Formula	Symmetry	System	Theory	Remark	Result	measured
rhombohedral YbTlSSe	R3m, no. 160	neutral S on the Se site (SSe), calculated in a cell of 28 atoms	GGA-PBEsol	-	DOS near E_F (about ±0.4 eV) 1.321 states/eV per atom	-
zinc metastannate	-	(001) slab, thickness ≈ 12 Å, S substituted for the outermost O	r²SCAN	-	computed direct gap E_g,dir 0.686 eV	-
orthorhombic hafnium silicate(0 1 0) surface	Cmmm, no. 65	slab thickness = 13.0 Å	MACE-MPA-0 (machine-learned potential)	-	γ_surf 1.1 J/m2	-
WMn2B4	Immm	-	PET-OMat-S (machine-learned potential)	-	V/N 9 Å^3/atom	-
hexagonal RhCo	P6_3/mmc, no. 194	-	MACE-MPA-0 (machine-learned potential)	-	modulus of rigidity (Hill average) 122.2 GPa; Hill-averaged Young's modulus 310.6 GPa; elastic modulus C11 411.4 GPa; elastic modulus C12 155.1 GPa; elastic modulus C13 123.8 GPa; elastic modulus C33 405.1 GPa	-
orthorhombic WTiO4(1 0 0) surface	Cmmm, no. 65	slab thickness = 10.0 Å	GGA-PBE	-	workfunction 4.7 eV	-
cubic magnesium oxide(0 0 1) surface	Fm-3m, no. 225	slab thickness = 6.3 Å	SCAN	-	computed direct gap E_g,dir 4.073 eV	bulk MgO (Fm-3m): band gap 7.8 eV (direct)
monoclinic Si5C3Ge2	Cm, no. 8	B on the C site (BC) (site 2 of 3), dopant: B, 16.7%	PBE+D3(BJ)	doubtful	DOS near E_F (about ±0.4 eV) 0.108 states/eV per atom	-
rhombohedral HfNiSi4(11-20) surface	R-3m, no. 166	slab thickness = 7.3 Å	PET-OMAD-S (machine-learned potential)	-	γ_surf 1.6 J/m2	-
GaAl3Sb2As2	Pm	-	PET-MAD-S 1.6 (machine-learned potential)	-	polycrystalline longitudinal sound velocity 4.890 km s⁻¹; isotropic aggregate V_S 2.786 km s⁻¹; Θ_D (elastic) 311.1 K	-
3C-silicon carbide(1 1 0) surface	F-43m, no. 216	4.6 Å slab, dangling bonds saturated with H	HSE06@PBE	-	computed E_gap 3.7 eV	bulk SiC (3C, F-43m): band gap 2.23 eV
trigonal NbMoS3Se	P3m1, no. 156	Br on the Se site (BrSe), 1 of 4 replaced	MACE-MPA-0 (machine-learned potential)	doubtful: it includes the strain energy of another functional's geometry	ΔE_sub 0.0 eV	-
hexagonal WMo2C3	P-6m2, no. 187	-	LDA	-	softest optical mode frequency at q = 0 (negative if unstable) 171.9 cm-1	-
monoclinic Ti6TaVC4	Cm, no. 8	Hf on the Ti site (Hf_Ti) (site 4 of 4), 1 of 12 replaced	r²SCAN	-	DOS near E_F (about ±0.4 eV) 0.596 states/eV per atom	-
orthorhombic Ga4Al2P3N3	C222, no. 21	-	r²SCAN	-	density ρ 4.287 g cm⁻³; mean nearest-neighbour (NN) spacing 2.051 angstrom; a-axis lattice constant 4.972 angstrom; length of lattice vector b 14.64 angstrom; c-axis lattice parameter 4.976 angstrom; mean bond length at the N site for 4-fold coordination 1.991 angstrom	-
InGa2AlO6	Cm	neutral O vacancy (next to 1 Al, 2 Ga and 1 In), 30-atom cell	GGA-PBEsol	-	computed widest DOS gap near the Fermi level E_F 1.837 eV; computed energy gap between occupied and unoccupied states 1.837 eV	-
rhombohedral Ta4NbC5	R-3m, no. 166	neutral C vacancy defect (VC) (site 1 of 3), calculated in a cell of 40 atoms	r²SCAN	-	DOS near E_F (about ±0.4 eV) 0.321 states/eV per atom	-
orthorhombic SrB4S7	Pmn2_1, no. 31	La on the Sr site (LaSr), 1 of 4 replaced	r2SCAN+rVV10	doubtful: it includes the strain energy of another functional's geometry	ΔE_sub 1.0 eV	-
orthorhombic BiCl4	Cmmm, no. 65	-	PBE+D3(BJ)	-	computed E_gap 0.0 eV	-
wurtzite SiGe(10-10) surface	P6_3mc, no. 186	13.6 Å slab, dangling bonds saturated with H	HSE06@PBE	-	ionization potential (IP) 4.7 eV	-
Li4NF	I41/a	(001) surface, 4.9 Å film	PBEsol+D3	-	γ_surf 1.2 J/m2	-
Pd2Si	P-62m	(10-10) surface, 11.2 Å film	revPBE	-	DOS near E_F (about ±0.2 eV) 0.259 states/eV per atom	-
t-zirconia(1 0 0) surface	-	slab thickness = 7.2 Å	HSE06@PBE	-	computed E_gap 5.4 eV	bulk ZrO2 (tetragonal, P42/nmc): band gap 5.8 eV
tetragonal dititanium carbide	I4_1/amd, no. 141	O on the C site (OC), 1 of 8 replaced	RPBE	-	DOS near E_F (about ±0.4 eV) 0.573 states/eV per atom	-